Relaxed structures from a DFT study of Al on C's site next to Mg on C's site in C (Fd-3m)

They can include metastable forms and reference structures, such as a clean host or a free molecule. Learned potentials proposed many of the starting structures, and made any amorphous part.

A periodic cell (AlC254Mg, charge +1, net moment 2 μB), relaxed in DD-r2SCAN (17.3% exact exchange):
256
Lattice="-7.0916 7.0916 7.0916 7.0916 -7.0916 7.0916 7.0916 7.0916 -7.0916" pbc="T T T"
C 6.201 6.199 -6.195
C 7.091 5.317 -5.314
C 5.317 7.091 -5.313
C 6.203 4.431 -4.43
C 4.432 6.205 -4.43
C 3.55 3.548 -3.547
C 7.087 3.546 -3.545
C 5.318 5.319 -3.547
C 3.549 7.097 -3.545
C 2.67 2.666 -2.658
C 4.434 4.431 -2.663
C 7.967 4.436 -2.658
C 2.668 6.215 -2.662
C 6.203 6.206 -2.662
C 4.433 7.98 -2.662
C 2.66 9.75 -2.66
C 9.717 2.669 -2.638
C 3.55 1.774 -1.772
C 7.084 1.773 -1.771
C 5.318 3.541 -1.778
C 1.792 3.563 -1.77
C 8.836 3.552 -1.753
C 3.55 5.319 -1.78
C 7.086 5.318 -1.776
C 5.318 7.091 -1.779
C 3.545 8.864 -1.776
C 1.774 10.633 -1.772
C 10.58 1.768 -1.732
C 2.668 0.889 -0.88
C 6.201 0.888 -0.887
C 9.713 0.888 -0.855
C 4.433 2.659 -0.886
C 7.962 2.658 -0.876
C 2.668 4.438 -0.885
C 6.201 4.423 -0.896
C 0.887 6.214 -0.884
C 4.433 6.195 -0.902
C 2.654 7.977 -0.896
C 0.931 2.688 -0.84
C 0.005 -0.006 0.015
C 3.549 0 0.002
C 7.087 0.004 0.001
C 10.619 -0.003 0.02
C 1.793 1.777 0.022
C 5.317 1.772 0
C 8.843 1.772 0.019
C 3.549 3.545 0.001
C 7.083 3.541 0.001
C 0.002 3.563 0.02
C 1.771 5.319 0
C 5.318 5.3 -0.02
C 3.539 7.072 -0.027
C 1.754 8.863 -0.018
C -0.001 10.633 0.002
C 2.661 -0.888 0.889
C 6.205 -0.877 0.883
C 9.744 -0.888 0.897
C 0.892 0.889 0.896
C 4.433 0.888 0.888
C 7.967 0.889 0.896
C 11.516 0.885 0.898
C -0.886 2.666 0.898
C 2.669 2.66 0.898
C 6.2 2.657 0.888
C 9.746 2.658 0.892
C 0.887 4.438 0.897
C 4.432 4.427 0.883
C 7.978 4.422 0.881
C -0.89 6.215 0.896
C 2.654 6.199 0.882
C 6.202 6.174 0.85
C 0.876 7.977 0.883
C 4.421 7.957 0.853
C -0.889 9.75 0.888
C 2.647 9.742 0.876
C 0.887 11.521 0.889
C 5.323 7.051 1.717
C 3.428 8.754 1.657
C 3.549 -1.773 1.778
C 10.637 -1.774 1.777
C 7.11 -1.746 1.767
C 1.774 0 1.777
C 5.318 0.004 1.773
C 8.864 0.008 1.778
C -0.001 1.774 1.779
C 3.55 1.773 1.778
C 7.085 1.773 1.778
C 10.634 1.775 1.779
C -1.776 3.548 1.779
C 1.773 3.545 1.777
C 5.316 3.54 1.771
C 8.865 3.542 1.774
C -0.009 5.319 1.778
C 3.541 5.312 1.769
C 7.093 5.299 1.756
C -1.774 7.097 1.778
C 1.744 7.072 1.767
C -0.005 8.864 1.773
C -1.774 10.633 1.778
C 1.771 10.633 1.778
C 6.226 -2.626 2.65
C 2.625 7.957 2.65
C 9.755 -2.655 2.661
C 2.647 -2.648 2.669
C 0.878 -0.879 2.662
C 4.431 -0.881 2.66
C 7.987 -0.871 2.661
C -0.889 0.888 2.662
C 2.66 0.888 2.661
C 6.202 0.889 2.661
C 9.751 0.89 2.662
C -2.659 2.658 2.662
C 0.885 2.659 2.662
C 4.432 2.657 2.661
C 7.977 2.657 2.66
C -0.891 4.431 2.662
C 2.654 4.427 2.661
C 6.205 4.421 2.653
C -2.658 6.205 2.66
C 0.87 6.195 2.661
C 4.425 6.197 2.653
C -0.89 7.98 2.661
C -2.658 9.75 2.661
C 0.88 9.751 2.66
C 1.754 -1.755 3.547
C 5.317 -1.758 3.546
C 8.882 -1.753 3.547
C -0.005 0.004 3.545
C 3.545 0.004 3.546
C 7.092 0.006 3.546
C -1.774 1.773 3.546
C 1.772 1.772 3.545
C 5.317 1.773 3.546
C 8.863 1.774 3.547
C -3.542 3.541 3.546
C -0.007 3.541 3.546
C 3.542 3.54 3.544
C 7.091 3.54 3.545
C -1.775 5.319 3.547
C 1.751 5.3 3.547
C 5.307 5.299 3.536
C -3.542 7.091 3.545
C -0.008 7.091 3.546
C -1.774 8.865 3.546
C 1.757 8.865 3.546
C 7.131 -3.49 3.551
C 3.489 7.051 3.551
C 3.428 -3.429 3.657
C 8.008 -2.623 4.431
C 2.654 -0.877 4.434
C 6.206 -0.877 4.434
C 0.884 0.888 4.43
C 4.433 0.889 4.431
C 7.976 0.889 4.431
C -0.889 2.658 4.43
C 2.66 2.657 4.429
C 6.203 2.657 4.431
C -2.659 4.431 4.432
C 0.876 4.423 4.43
C 4.424 4.421 4.434
C 7.984 4.423 4.43
C 6.2 6.146 4.429
C -4.424 6.199 4.43
C -0.891 6.206 4.431
C 2.621 6.174 4.431
C -2.658 7.98 4.431
C 0.876 7.976 4.434
C -0.89 9.749 4.431
C 6.28 -4.249 4.509
C 4.421 -2.626 4.454
C 4.248 7.902 4.509
C 7.096 -1.756 5.324
C 3.539 -1.746 5.339
C 1.772 0.004 5.315
C 5.318 0.006 5.32
C 8.864 0.004 5.315
C 0 1.773 5.313
C 3.549 1.773 5.314
C 7.087 1.774 5.315
C -1.774 3.546 5.315
C 1.772 3.541 5.311
C 5.317 3.54 5.32
C -3.543 5.317 5.319
C -0.005 5.318 5.315
C 3.527 5.299 5.322
C 7.097 5.304 5.325
C -5.305 7.085 5.325
C -1.775 7.095 5.315
C 1.755 7.086 5.324
C 7.167 -5.241 5.396
C 5.323 -3.49 5.36
C 5.24 7.015 5.396
C 4.425 -4.426 6.214
C 2.654 -2.655 6.211
C 6.202 -2.623 6.237
C 0.887 -0.888 6.197
C 4.433 -0.871 6.216
C -0.886 0.885 6.196
C 2.668 0.889 6.196
C 6.203 0.889 6.205
C -2.661 2.66 6.2
C 0.896 2.658 6.19
C 4.432 2.657 6.205
C 7.97 2.657 6.198
C -4.431 4.43 6.207
C -0.886 4.436 6.196
C 2.652 4.422 6.207
C 6.201 4.423 6.212
C -6.205 6.204 6.207
C -2.659 6.213 6.198
C 0.877 6.203 6.207
C 6.2 -6.201 6.265
C 4.403 6.159 6.251
C 5.307 -5.308 7.112
C 3.541 -3.542 7.099
C 1.771 -1.772 7.091
C 5.318 -1.753 7.11
C 0.004 -0.005 7.075
C 3.55 0.008 7.092
C 7.086 0.004 7.092
C -1.774 1.773 7.077
C 1.79 1.772 7.072
C 5.318 1.774 7.092
C -3.543 3.541 7.092
C 3.545 3.542 7.093
C 0.019 3.552 7.065
C -5.317 5.316 7.095
C -1.773 5.337 7.074
C 1.771 5.319 7.091
C 5.313 5.297 7.113
C 0.916 0.888 7.942
C -0.866 2.669 7.945
C 4.432 -2.655 7.984
C 2.668 -0.888 7.972
C 4.434 0.89 7.98
C 2.663 2.658 7.974
C -2.651 4.443 7.967
C 0.891 4.437 7.974
C 4.43 4.421 7.99
C -1.663 3.662 8.748
C 1.792 -0.003 8.847
C 0.039 1.768 8.809
C 3.549 -1.774 8.866
C 3.55 1.775 8.862
C 1.779 3.55 8.861
C -0.811 0.81 9.568
C 0.931 -0.932 9.723
C 2.67 0.885 9.744
C 0.894 2.666 9.745
C 2.669 -2.671 9.75
Mg -2.349 2.348 10.063
C 1.793 -1.794 10.633
C 0.075 -0.077 10.561
C 1.792 1.783 10.627
Al -1.128 1.127 11.284
C 0.945 0.89 11.52

A periodic cell (AlC254Mg, net moment 1 μB), relaxed in DD-r2SCAN (17.3% exact exchange):
256
Lattice="-7.0916 7.0916 7.0916 7.0916 -7.0916 7.0916 7.0916 7.0916 -7.0916" pbc="T T T"
C 7.096 7.071 -7.063
C 6.203 6.193 -6.187
C 7.083 5.319 -5.309
C 5.316 7.091 -5.312
C 6.201 4.431 -4.426
C 4.432 6.206 -4.428
C 3.548 3.544 -3.544
C 7.084 3.549 -3.542
C 5.316 5.319 -3.543
C 3.546 7.093 -3.544
C 5.317 8.864 -3.546
C 6.202 2.659 -2.659
C 9.742 2.669 -2.651
C 4.431 4.431 -2.659
C 7.97 4.439 -2.659
C 2.66 6.207 -2.659
C 6.202 6.207 -2.66
C 4.431 7.979 -2.66
C 2.66 9.75 -2.66
C 3.549 1.772 -1.773
C 7.085 1.775 -1.769
C 5.317 3.542 -1.776
C 8.856 3.552 -1.768
C 3.542 5.315 -1.775
C 7.089 5.319 -1.775
C 5.318 7.092 -1.775
C 3.545 8.865 -1.775
C 10.593 1.771 -1.698
C 6.201 0.891 -0.887
C 4.431 2.659 -0.888
C 7.971 2.659 -0.881
C 2.652 4.427 -0.891
C 6.204 4.424 -0.894
C 9.741 4.441 -0.88
C 4.433 6.2 -0.892
C 2.653 7.98 -0.892
C 0.894 13.288 -0.88
C 13.316 0.849 -0.848
C 9.713 0.888 -0.844
C 11.485 2.68 -0.849
C 3.549 0.006 0
C 7.084 0.008 0.002
C 10.629 -0.007 0.02
C 1.779 1.771 0.004
C 5.316 1.775 0.001
C 8.842 1.773 0.025
C 3.542 3.542 -0.003
C 7.089 3.543 0
C 10.615 3.552 0.028
C 1.767 5.315 -0.004
C 5.323 5.302 -0.016
C 3.542 7.09 -0.009
C 1.755 8.87 -0.016
C 4.44 7.987 0.836
C 2.655 -0.876 0.885
C 6.201 -0.869 0.877
C 9.747 -0.889 0.898
C 0.888 0.885 0.894
C 4.431 0.891 0.887
C 7.965 0.89 0.899
C 11.521 0.885 0.894
C 2.66 2.657 0.887
C 6.202 2.658 0.888
C 9.737 2.659 0.904
C 0.878 4.426 0.876
C 4.432 4.426 0.882
C 7.983 4.422 0.887
C 2.659 6.206 0.888
C 6.237 6.167 0.85
C 0.878 7.98 0.882
C -0.889 9.75 0.888
C 2.619 9.785 0.85
C 0.875 11.53 0.887
C 5.412 7.023 1.709
C 3.476 8.959 1.709
C 3.536 -1.751 1.767
C 10.64 -1.774 1.779
C 7.097 -1.743 1.756
C 1.769 0.007 1.776
C 5.315 0.009 1.772
C 8.862 0.004 1.779
C -0.003 1.773 1.773
C 3.545 1.776 1.774
C 7.084 1.773 1.781
C 10.635 1.772 1.779
C -1.774 3.545 1.773
C 1.767 3.542 1.768
C 5.318 3.542 1.773
C 8.863 3.539 1.782
C -0.005 5.314 1.768
C 3.542 5.309 1.772
C 7.112 5.298 1.772
C -1.772 7.092 1.774
C 1.761 7.09 1.772
C -0.005 8.865 1.773
C -1.774 10.632 1.781
C 1.75 10.659 1.772
C 6.207 -2.62 2.633
C 9.759 -2.657 2.66
C 2.619 -2.614 2.661
C 0.872 -0.873 2.663
C 4.426 -0.873 2.657
C 7.979 -0.877 2.66
C -0.891 0.89 2.661
C 2.657 0.892 2.66
C 6.201 0.89 2.662
C 9.75 0.887 2.664
C -2.658 2.657 2.661
C 0.883 2.659 2.658
C 4.431 2.659 2.66
C 7.975 2.657 2.665
C -0.888 4.43 2.658
C 2.652 4.425 2.66
C 6.212 4.422 2.66
C -2.655 6.204 2.66
C 0.878 6.199 2.66
C 4.441 6.153 2.67
C -0.889 7.978 2.66
C 2.605 7.988 2.67
C -2.657 9.748 2.662
C 0.874 9.759 2.66
Mg 4.656 8.203 2.879
C 3.497 -3.466 3.543
C 5.308 -1.753 3.549
C 8.873 -1.763 3.543
C 1.748 -1.746 3.545
C -0.008 0.008 3.546
C 3.54 0.011 3.546
C 7.089 0.004 3.547
C 1.77 1.777 3.544
C 5.316 1.774 3.546
C 8.863 1.772 3.549
C -3.539 3.539 3.546
C -0.005 3.542 3.544
C 3.543 3.543 3.547
C 7.093 3.54 3.549
C -1.771 5.317 3.544
C -3.537 7.087 3.546
C -0.005 7.091 3.547
C -1.773 8.864 3.546
C 1.755 5.302 3.551
C 5.329 5.301 3.558
C 3.479 7.027 3.639
C 1.754 8.877 3.558
C 7.972 -2.664 4.419
C 2.64 -0.863 4.433
C 6.2 -0.881 4.431
C 0.881 0.894 4.43
C 4.432 0.891 4.43
C 7.975 0.887 4.432
C -0.889 2.659 4.431
C 2.658 2.659 4.431
C 6.203 2.657 4.432
C -2.653 4.429 4.43
C 0.876 4.424 4.433
C 4.431 4.422 4.441
C 7.983 4.426 4.433
C -4.41 6.188 4.433
C -0.888 6.205 4.431
C 6.213 6.198 4.44
C -2.657 7.979 4.43
C 0.875 7.978 4.441
C -4.429 9.748 4.431
C 4.382 -2.604 4.454
C 2.62 6.168 4.466
C 4.378 7.925 4.661
C 8.855 -3.558 5.311
C 7.078 -1.78 5.311
C 3.515 -1.734 5.323
C 1.768 0.013 5.313
C 5.316 0.005 5.319
C 8.86 -0.002 5.317
C 0 1.777 5.314
C 3.55 1.774 5.314
C 7.086 1.773 5.316
C -1.771 3.548 5.314
C 1.77 3.543 5.319
C 5.319 3.541 5.323
C 8.864 3.544 5.316
C -3.535 5.315 5.313
C -0.005 5.318 5.319
C 3.542 5.299 5.34
C 7.096 5.312 5.324
C -5.282 7.062 5.323
C -1.773 7.098 5.314
C 1.751 7.089 5.34
C 5.207 -3.47 5.358
C 5.316 7.048 5.394
C 7.973 -4.459 6.195
C 6.177 -2.663 6.194
C 0.89 -0.885 6.196
C 4.426 -0.875 6.208
C 7.971 -0.892 6.2
C -0.88 0.887 6.197
C 2.669 0.891 6.195
C 6.203 0.887 6.204
C -2.66 2.667 6.197
C 0.889 2.659 6.201
C 4.435 2.657 6.205
C 7.968 2.66 6.197
C -4.433 4.438 6.196
C -0.888 4.437 6.201
C 2.657 4.422 6.213
C 6.204 4.426 6.211
C -2.656 6.216 6.195
C 0.875 6.204 6.213
C 4.432 6.168 6.248
C -4.423 7.974 6.208
C 5.318 -5.318 7.099
C 7.078 -3.558 7.073
C 1.771 -1.772 7.093
C 5.315 -1.765 7.096
C 0.018 -0.002 7.073
C 3.55 0.005 7.091
C 7.087 -0.002 7.089
C -1.763 1.784 7.077
C 1.795 1.772 7.072
C 5.319 1.772 7.092
C 0.002 3.55 7.088
C 3.552 3.54 7.093
C 7.087 3.545 7.092
C -3.549 3.566 7.073
C -5.319 5.319 7.093
C -1.775 5.342 7.072
C 1.772 5.319 7.094
C 5.317 5.298 7.116
C 0.928 0.887 7.944
C -2.66 4.475 7.944
C 6.202 -4.434 7.976
C 4.429 -2.656 7.985
C 2.669 -0.889 7.976
C 6.201 -0.885 7.979
C 4.435 0.887 7.979
C -0.881 2.667 7.977
C 2.675 2.657 7.969
C 0.89 4.437 7.975
C 4.434 4.421 7.991
C 0.072 1.766 8.825
C -1.782 3.619 8.825
C 1.801 3.553 8.847
C 3.551 -1.775 8.868
C 1.793 -0.009 8.858
C 3.553 1.771 8.864
C -0.659 0.832 9.706
C 2.671 0.882 9.749
C 0.924 2.662 9.725
C -2.715 2.888 9.706
C 2.671 -2.672 9.754
C 0.93 -0.925 9.753
C 0.085 3.633 10.519
C 1.798 -1.797 10.637
C 0.078 -0.047 10.635
C 1.791 1.764 10.641
Al -1.216 2.33 11.248
C 0.94 0.838 11.546
C 0.074 1.662 12.45

A periodic cell (AlC254Mg, charge -1), relaxed in DD-r2SCAN (17.3% exact exchange):
256
Lattice="-7.0916 7.0916 7.0916 7.0916 -7.0916 7.0916 7.0916 7.0916 -7.0916" pbc="T T T"
C 7.092 7.065 -7.056
C 6.204 6.189 -6.182
C 7.083 5.316 -5.306
C 5.316 7.089 -5.31
C 6.201 4.429 -4.425
C 4.431 6.205 -4.427
C 7.964 6.217 -4.427
C 6.201 7.98 -4.429
C 4.433 9.748 -4.429
C 3.546 3.544 -3.545
C 7.085 3.548 -3.542
C 5.315 5.318 -3.542
C 3.545 7.092 -3.542
C 5.317 8.864 -3.545
C 6.202 2.659 -2.659
C 9.745 2.668 -2.65
C 4.429 4.43 -2.659
C 7.971 4.438 -2.658
C 6.202 6.206 -2.659
C 4.431 7.978 -2.659
C 2.659 9.749 -2.659
C 3.546 1.773 -1.774
C 7.085 1.776 -1.77
C 5.316 3.542 -1.776
C 8.857 3.551 -1.767
C 3.54 5.315 -1.775
C 7.089 5.319 -1.775
C 5.318 7.092 -1.775
C 3.545 8.865 -1.775
C 10.592 1.768 -1.694
C 2.667 0.883 -0.884
C 6.201 0.893 -0.889
C 4.429 2.659 -0.888
C 7.971 2.66 -0.88
C 2.648 4.425 -0.893
C 6.203 4.424 -0.894
C 9.741 4.44 -0.878
C 4.432 6.2 -0.891
C 2.653 7.979 -0.891
C 0.893 13.288 -0.878
C 13.319 0.842 -0.839
C 9.712 0.889 -0.842
C 11.478 2.683 -0.839
C 3.548 0.006 -0.001
C 7.083 0.012 -0.002
C 10.629 -0.007 0.022
C 1.777 1.772 0.006
C 5.315 1.776 0
C 8.84 1.772 0.027
C 12.407 1.771 0.013
C 3.54 3.543 -0.003
C 7.089 3.543 0.001
C 10.61 3.548 0.036
C 1.767 5.314 -0.004
C 5.323 5.303 -0.015
C 3.544 7.091 -0.006
C 1.756 8.87 -0.015
C 4.442 7.989 0.843
C 2.656 -0.876 0.885
C 6.204 -0.864 0.871
C 9.748 -0.889 0.897
C 0.887 0.883 0.896
C 4.431 0.891 0.887
C 7.964 0.891 0.899
C 11.521 0.884 0.897
C 2.659 2.656 0.889
C 6.202 2.659 0.888
C 9.733 2.66 0.909
C 0.878 4.425 0.877
C 4.432 4.427 0.882
C 7.982 4.423 0.888
C 2.659 6.206 0.888
C 6.235 6.169 0.851
C 0.88 7.979 0.882
C -0.888 9.749 0.888
C 2.622 9.782 0.851
C 0.876 11.529 0.888
C 7.092 -1.738 1.747
C 5.412 7.031 1.713
C 3.484 8.959 1.713
C 3.537 -1.752 1.766
C 10.64 -1.775 1.78
C 1.77 0.006 1.777
C 5.316 0.008 1.771
C 8.861 0.004 1.78
C -0.003 1.773 1.775
C 3.545 1.776 1.774
C 7.083 1.773 1.781
C 10.633 1.771 1.782
C -1.774 3.544 1.775
C 1.768 3.543 1.769
C 5.318 3.543 1.774
C 8.861 3.539 1.785
C -0.004 5.315 1.769
C 3.544 5.312 1.773
C 7.111 5.299 1.772
C -1.771 7.092 1.774
C 1.765 7.091 1.773
C -0.004 8.865 1.774
C -1.774 10.631 1.781
C 1.752 10.658 1.772
C 6.227 -2.612 2.616
C 9.759 -2.657 2.656
C 2.62 -2.615 2.663
C 4.429 -0.876 2.658
C 7.979 -0.877 2.656
C 2.658 0.891 2.66
C 6.201 0.889 2.662
C 9.75 0.887 2.665
C 0.883 2.659 2.659
C 4.431 2.659 2.66
C 7.973 2.657 2.667
C -0.888 4.43 2.659
C 2.653 4.427 2.661
C 6.211 4.423 2.661
C 9.762 4.42 2.664
C -2.656 6.205 2.66
C 0.88 6.2 2.661
C 4.442 6.161 2.671
C -0.888 7.978 2.66
C 2.614 7.989 2.671
C -2.658 9.748 2.662
C 0.876 9.758 2.661
Mg 4.68 8.227 2.909
C 3.501 -3.467 3.542
C 5.316 -1.76 3.545
C 8.869 -1.768 3.546
C 1.748 -1.747 3.546
C -0.008 0.008 3.547
C 3.542 0.008 3.545
C 7.089 0.001 3.546
C 1.771 1.776 3.544
C 5.317 1.773 3.546
C 8.863 1.771 3.55
C -3.539 3.539 3.547
C -0.005 3.542 3.545
C 3.545 3.543 3.547
C -1.771 5.318 3.544
C -3.539 7.089 3.545
C -0.004 7.092 3.547
C -1.774 8.864 3.546
C 7.092 3.54 3.55
C 1.756 5.303 3.552
C 5.329 5.304 3.559
C 3.484 7.031 3.641
C 1.757 8.877 3.559
C 7.968 -2.668 4.402
C 2.642 -0.864 4.433
C 6.201 -0.886 4.43
C 9.751 -0.885 4.429
C 0.882 0.893 4.431
C 4.433 0.889 4.43
C 7.975 0.885 4.433
C -0.888 2.659 4.431
C 2.659 2.659 4.431
C 6.203 2.657 4.432
C -2.654 4.429 4.431
C 0.877 4.424 4.432
C 4.432 4.423 4.44
C 7.982 4.426 4.433
C -4.412 6.189 4.433
C -0.888 6.206 4.431
C 6.212 6.201 4.441
C -2.658 7.98 4.43
C 0.876 7.979 4.44
C 4.387 -2.612 4.457
C 2.622 6.169 4.464
C 4.377 7.924 4.668
C 8.846 -3.559 5.306
C 7.077 -1.79 5.306
C 3.518 -1.738 5.321
C 1.769 0.012 5.312
C 5.317 0.001 5.318
C 8.859 -0.005 5.317
C 0.001 1.776 5.314
C 3.552 1.773 5.313
C 7.087 1.771 5.316
C -1.771 3.548 5.314
C 1.772 3.543 5.318
C 5.321 3.54 5.321
C 8.863 3.544 5.317
C -3.535 5.316 5.312
C -0.004 5.319 5.318
C 3.543 5.299 5.34
C 7.095 5.313 5.324
C -5.285 7.065 5.321
C -1.774 7.099 5.313
C 1.752 7.09 5.34
C 5.195 -3.487 5.378
C 5.313 7.048 5.398
C 7.968 -4.463 6.197
C 6.173 -2.668 6.197
C 0.89 -0.886 6.196
C 4.427 -0.877 6.208
C 7.969 -0.897 6.198
C -0.881 0.887 6.197
C 2.67 0.891 6.193
C 6.203 0.885 6.204
C -2.66 2.667 6.197
C 0.891 2.66 6.2
C 4.438 2.657 6.203
C 7.969 2.659 6.198
C -4.433 4.437 6.196
C -0.887 4.438 6.2
C 2.659 4.423 6.211
C 6.204 4.426 6.211
C -2.656 6.217 6.193
C 0.876 6.206 6.211
C 4.434 6.167 6.25
C 7.077 -3.559 7.075
C 1.771 -1.772 7.093
C 5.317 -1.768 7.098
C 0.019 -0.001 7.073
C 3.551 0.004 7.09
C 7.088 -0.005 7.088
C -1.762 1.785 7.078
C 1.798 1.772 7.069
C 5.321 1.771 7.092
C 3.556 3.539 7.09
C 7.087 3.544 7.092
C -3.548 3.566 7.073
C 0.004 3.551 7.086
C -5.319 5.318 7.093
C -1.775 5.345 7.069
C 1.772 5.32 7.092
C 5.317 5.295 7.119
C 0.929 0.889 7.941
C -2.658 4.477 7.941
C 6.201 -4.435 7.979
C 4.427 -2.657 7.988
C 2.668 -0.889 7.977
C 6.2 -0.885 7.98
C 4.436 0.887 7.979
C -0.879 2.668 7.974
C 2.68 2.66 7.962
C 0.893 4.44 7.97
C 4.435 4.42 7.991
C 0.077 1.768 8.821
C 1.807 3.548 8.839
C -1.779 3.624 8.821
C 3.551 -1.775 8.869
C 1.793 -0.007 8.858
C 3.553 1.771 8.863
C -0.652 0.832 9.698
C 2.668 0.884 9.75
C 0.932 2.683 9.707
C -2.715 2.895 9.698
C 0.929 -0.925 9.754
C 0.057 3.604 10.515
C 1.798 -1.796 10.637
C 0.077 -0.044 10.634
C 1.784 1.771 10.636
Al -1.155 2.392 11.257
C 0.932 0.842 11.548
C 2.658 2.656 11.522
C 0.057 1.65 12.47
